- trigonal LuInGa2O6 (space group No. 164): HSE06 hybrid DFT volume 11.7 Å³ per atom